DFT results

HISS gives one Si atom replacing C in the vicinity of the SiO2/4H-SiC(1-100) interface (5.6 Å into the 4H-SiC from interface 2, at a site bonded to 4 Si) (remark: one site in one model; the same calculation in HSE06 missed its lab check) a transition level above valence band of 4H-SiC (+1/0) of 0.50 eV.